Calculated properties

crystal & case & theory & remark & ¹¹⁵In C_Q [MHz] \\
\hline
InGaZnO$_{4}$ in the amorphous phase & In atom (bonded to 5 O and 1 H; to 6 O without the defect; 2.23 Å from the defect) at an O vacancy holding one H (charge +1; as H on metal; the missing O was bonded to 1 In, 1 Ga and 1 Zn; nearest metals Ga at 2.0 Å, In at 2.3 Å, Zn at 2.5 Å, Ga at 2.8 Å and Ga at 3.2 Å) & HSE06 on r2SCAN geometries & such values missed their lab check, which had only other elements; a learned potential made the glass & -243 \\